Simulation summary

formula; space group; system; theory; remark; top zone-centre optical mode [1/cm]
tetragonal Si₅CGe₄; I-4m2, tetragonal; -; DFT-HSE06; without LO-TO splitting; 579
tetragonal LaCuP₂; I-4m2, tetragonal; -; DFT (LDA); without LO-TO splitting; 435
triclinic In₂SnTe₅; P1, triclinic; -; PET-MAD-S 1.6 (machine-learned potential); without LO-TO splitting; 185
ZrRhAl5; P4/mmm; -; DFT-PBEsol; without LO-TO splitting; 363
orthorhombic DyWO₄; Cmmm, orthorhombic; -; PET-OMat-S (machine-learned potential); without LO-TO splitting; 781
KCd2BO3BrCl; R3; on the lattice of RbCd2BO3BrCl; DFT-PBEsol; without LO-TO splitting; 1222
tetragonal Tl₂BiOF₅; I4mm, tetragonal; at the lattice parameters of Cs₂BiOF₅; DFT-HSE06; without LO-TO splitting; 690
hexagonal ditungsten nitride (W₂N); P6₃/mmc, hexagonal; (10-10) plane strained biaxially by +4.5%; DFT-PBEsol; without LO-TO splitting; 496
Ag2CdSnS4; Pm; +3% uniaxial strain along [100]; DFT-PBEsol; without LO-TO splitting; 337
cubic barium fluorosilicate (BaSiF₆); Fm-3m, cubic; -; DFT (LDA); without LO-TO splitting; 715
Ca2BiInS5; Cmc21; -; PET-MAD-S 1.6 (machine-learned potential); without LO-TO splitting; 372
trigonal Mg₃HgZn₂Te₆; P3m1, trigonal; -; DFT-r2SCAN; without LO-TO splitting; 287
trigonal MgLaAu₂Zn₂; P-3m1, trigonal; -; DFT-HSE06; without LO-TO splitting; 207
orthorhombic TaNbCN; Pmma, orthorhombic; -; PET-OMat-S (machine-learned potential); without LO-TO splitting; 746
Ca2AuAg; P4/mmm; -; BLYP; without LO-TO splitting; 193
orthorhombic PbHg₃S₂Te₂; Amm2, orthorhombic; -; DFT-PBEsol; without LO-TO splitting; 274